We ran DD-PBE0 on interstitial H in amorphous In-Ge oxide (In:Ge = 5:1) (155-atom sample no. 1, Fermi level at the conduction band minimum, against ½H2) (remark: a learned potential made the glass; the activation energy is too high, to judge by measurements on In-Ga-Zn oxides) and found that its E$_f$ + E$_m$ (lowest formation energy, long-range migration barrier), q = +1 is 0.17 eV.
When H_i in a-In-Ga-Zn-O (In:Ga:Zn = 1:2:1) (sample average, E$_F$ set to the CBM, μ = ½E(H$_2$)) is calculated with DD-PBE0 (remark: a learned potential made the glass; the activation energy is too high, to judge by measurements), the E$_f$ + E$_m$ (lowest formation energy, long-range migration barrier), q = +1 is 0.86 eV.
We ran r2SCAN on interstitial H in amorphous In-Ga oxide (In:Ga = 3:1) (180-atom sample no. 7, Fermi level at the conduction band minimum, against ½H2) (remark: a learned potential made the glass; the activation energy is too high, to judge by measurements) and found that its E$_f$ + E$_m$ (lowest formation energy, long-range migration barrier), q = +1 is -0.17 eV.
We ran HSE06 on a-In-Si-O (In:Si = 5:1) containing an H_i defect (number of atoms: 155, sample index: 4, Fermi level: CBM, reference: ½H$_2$) (remark: a learned potential made the glass; the activation energy is too high, to judge by measurements on In-Ga-Zn oxides) and found that its E$_f$ + E$_m$ (lowest formation energy, long-range migration barrier), q = +1 is 0.08 eV.
When H_i in a-In-Ga-Sn-O (In:Ga:Sn = 4:1:1) (sample average, E$_F$ set to the CBM, μ = ½E(H$_2$)) is calculated with HSE06 (relaxed in HSE06) (remark: a learned potential made the glass; the activation energy is too high, to judge by measurements on In-Ga-Zn oxides), the E$_f$ + E$_m$ (lowest formation energy, long-range migration barrier), q = +1 is -0.11 eV.
We ran HSE06 on H_i in a-In-Ga-Zn-O (In:Ga:Zn = 3:1:2) (number of atoms: 168, sample index: 2, Fermi level: CBM, reference: ½H$_2$) (remark: a learned potential made the glass; the activation energy is too high, to judge by measurements) and found that its E$_f$ + E$_m$ (lowest formation energy, long-range migration barrier), q = +1 is 0.04 eV.
We ran r2SCAN on a-In-W-O (In:W = 14:1) containing an H_i defect (number of atoms: 156, sample index: 5, Fermi level: CBM, reference: ½H$_2$) (remark: a learned potential made the glass; the activation energy is too high, to judge by measurements on In-Ga-Zn oxides) and found that its E$_f$ + E$_m$ (lowest formation energy, long-range migration barrier), q = +1 is -0.22 eV.
When H_i in a-In-Ga-Zn-O (In:Ga:Zn = 4:2:3) (number of atoms: 168, sample index: 5, Fermi level: CBM, reference: ½H$_2$) is calculated with HSE06 (relaxed in HSE06) (remark: a learned potential made the glass; the activation energy is too high, to judge by measurements), the E$_f$ + E$_m$ (lowest formation energy, long-range migration barrier), q = +1 is 0.22 eV.
We ran HSE06 on a-Ga-Zn-O (Ga:Zn = 1:1) containing an H_i defect (number of atoms: 162, sample index: 2, Fermi level: CBM, reference: ½H$_2$) (remark: a learned potential made the glass; the activation energy is too high, to judge by measurements) and found that its E$_f$ + E$_m$ (lowest formation energy, long-range migration barrier), q = +1 is 0.82 eV.
When interstitial H in a-InGaZnO$_4$ cooled at a rate of 270 K ps⁻¹ (number of atoms: 168, sample index: 8, Fermi level: CBM, reference: ½H$_2$) is calculated with DD-PBE0 (remark: a learned potential made the glass; the activation energy is too high, to judge by measurements), the E$_f$ + E$_m$ (lowest formation energy, long-range migration barrier), q = +1 is 0.43 eV.
When H_i in a-In-Ga-Mg-O (In:Ga:Mg = 1:1:1) (number of atoms: 154, sample index: 1, Fermi level: CBM, reference: ½H$_2$) is calculated with HSE06 (relaxed in HSE06) (remark: a learned potential made the glass; the activation energy is too high, to judge by measurements on In-Ga-Zn oxides; corrected for the glass's own relaxation), the E$_f$ + E$_m$ (lowest formation energy, long-range migration barrier), q = +1 is 0.74 eV.
We ran DD-PBE0 on a-In-Ti-O (In:Ti = 5:1) containing an H_i defect (number of atoms: 155, sample index: 1, Fermi level: CBM, reference: ½H$_2$) (remark: a learned potential made the glass; the activation energy is too high, to judge by measurements on In-Ga-Zn oxides; the highest saddle's energy is only estimated) and found that its E$_f$ + E$_m$ (lowest formation energy, long-range migration barrier), q = +1 is 0.46 eV.
We ran HSE06 on a-Sn-Zn-O (Sn:Zn = 1:1) containing an H_i defect (number of atoms: 155, sample index: 3, Fermi level: CBM, reference: ½H$_2$) (remark: a learned potential made the glass; the activation energy is too high, to judge by measurements on In-Ga-Zn oxides) and found that its E$_f$ + E$_m$ (lowest formation energy, long-range migration barrier), q = +1 is 0.01 eV.
We ran HSE06 on a-In-Ga-O (In:Ga = 2:1) containing an H_i defect (number of atoms: 180, sample index: 3, Fermi level: CBM, reference: ½H$_2$) (remark: a learned potential made the glass; the activation energy is too high, to judge by measurements) and found that its E$_f$ + E$_m$ (lowest formation energy, long-range migration barrier), q = +1 is -0.07 eV.
We ran HSE06 (relaxed in HSE06) on H interstitial in amorphous SnO$_2$ (number of atoms: 156, sample index: 6, Fermi level: CBM, reference: ½H$_2$) (remark: a learned potential made the glass; the activation energy is too high, to judge by measurements on In-Ga-Zn oxides) and found that its E$_f$ + E$_m$ (lowest formation energy, long-range migration barrier), q = +1 is -0.52 eV.